{"compound": "interstitial Si near the interface of SiO2 on Si(001) (model 3)", "system": "interface 1, 4.2 Å into a-SiO₂, charge +2: bonded to 4 O, charge 0: bonded to 3 O + 1 Si", "method": "HSE06", "remark": "one site in one model; one charge is only metastable; the defect moves or rebonds away from this site; this method missed its lab check", "ε(+2/+1) − E_VBM, Si [eV]": -0.72, "E_CBM(Si) − ε(+2/+1) [eV]": 1.85, "thermodynamic transition level ε(+2/+1) relative to the valence band maximum of amorphous SiO₂ [eV]": 2.96, "(+2/+1) charge transition level below the CBM of amorphous SiO₂ [eV]": 4.51}
{"compound": "interstitial H near the interfaces of HfO₂ on an interfacial SiO₂ layer on Si(110)", "system": "1.2 Å into the Si from interface 1, the upper (110) face of Si against SiO2, bonded to 1 O at charge +1, bonded to 1 Si at charge -1", "method": "r2SCAN", "remark": "one site in one model; its depth differs with its charge; the same calculation in HSE06 missed its lab check", "ε(+1/-1) − E_VBM, Si [eV]": 0.68}